First-principles data

According to rev-vdW-DF2, SiF2 on the bare (010) surface of orthorhombic NiSi (Pnma, b the shortest lattice parameter) (coverage 0.89 per nm², reacted: split into SiF (on Ni and Si) and F (on Si), 1 Si-F bond opened) (remark: not checked against measurements; the thin slab distorts; the surface is metastable, as it has a lower form; other products may be lower) has a ΔE_ads, reactive, from the gas phase (exothermic < 0) of -2.66 eV.
According to B2GP-PLYP-D3(BJ)//ωB97X-D3(BJ), the fragmentation of gaseous Si(NCO)2 into Si(NCO) and NCO⁻ upon electron capture (remark: not checked against measurements) has a thermochemical threshold at 0 K of 1.23 eV.
At the optB88-vdW//r2SCAN+rVV10 level, the reaction O-H* + Hf(NMe2)4 → O-Hf(NMe2)3* + HNMe2 (Hf(NMe2)4 = tetrakis(dimethylamido)hafnium) at a full inhibitor layer of acetylacetone (enol) (bound by Hacac + OH* → C5H7O2* + H2O; 2.8 per nm²) on Cu2O(100) with a bridging OH density of 5.6 nm⁻², as a model of the native oxide on Cu (1.43 nm² supercell) (remark: not checked against measurements) shows a transition-state energy relative to the separated reactants of 1.63 eV, an activation energy from the adsorbed state of 2.43 eV, an adsorbed-product state energy with respect to the isolated reactants of 0.84 eV and a reaction energy to the fully separated products, referenced to the separated reactants of 0.79 eV.
According to DFT (r2SCAN), a Zn atom (neighbours O at 1.85, 1.95 and 2.01 Å; nearest metal Zn at 3.03 Å; 3.72 Å from the defect) at an O vacancy holding one H (charge 0; as H on metal; the missing O was bonded to 3 In and 1 Zn; nearest metals In at 2.0 Å, In at 2.1 Å, Zn at 2.4 Å, Zn at 3.2 Å and Zn at 3.2 Å) in non-crystalline In–Ga–Zn oxide with [In]:[Ga]:[Zn] = 2:1:3 (remark: not checked against measurements; a learned potential made the glass; it may ionize in a larger cell; the isotropic part lacks core polarization; this form is never the stable one in HSE06) has an A_iso(⁶⁷Zn) of 132 MHz, a smallest-magnitude principal value of the ⁶⁷Zn hyperfine tensor of 123 MHz, a ⁶⁷Zn hyperfine coupling Ayy (intermediate-magnitude principal value) of 128 MHz and a largest-magnitude principal value of the ⁶⁷Zn hyperfine tensor of 145 MHz.
According to RPBE-D3//r2SCAN+rVV10, AlMe3/Ge(100)-(2×1):Cl with one Cl on each dimer atom (associative (non-dissociative) adsorption at 0.78 nm⁻²) (remark: not checked against measurements; counts from the monomer, though the vapour can be largely dimers; at best metastable, as a reacted form is lower in r2SCAN+rVV10) has an electronic adsorption energy ΔE_ads, exothermic negative of -0.31 eV.
According to RPBE + Boltzmann transport with electron-phonon scattering, Li2PdAl (space group F-43m) (remark: the same calculation in r2SCAN missed its lab check) has a phonon-limited electrical resistivity at 295 K of 7.97 μΩ-cm and a λ_mfp at 295 K, from ρλ/ρe-ph of 10.7 nm.
At the r2SCAN+SOC level, Ba3Al2Ge2 (space group Immm) (r2SCAN-optimized geometry with lattice parameters a < b < c) shows a ⟨vF⟩ of 3.86 ×10⁵ m/s.
According to DFT (PBEsol), one Bi atom adsorbed on the bare (0001) surface of α-Al2O3 (adsorbed without reacting with the surface) (remark: the same calculation in r2SCAN+rVV10 missed its lab check) has an adsorption energy relative to the isolated gas-phase atom (positive = exothermic) of 1.00 eV.